Compound, Case, Method, Remark, Fermi contact term of the ¹¹⁹Sn hyperfine interaction [MHz], A_dip(¹¹⁹Sn) (A∥ = A_iso + 2A_dip) [MHz]
rutile SnO2, "interstitial O, charge +1, spin 1/2, about C1 symmetry, nucleus: Sn with 6 O at 1.96 to 2.10 Å, 2.09 Å from the atom with the most spin", DD-PBE0 on HSE06 geometries, the isotropic part lacks core polarization, 39.3, -3.09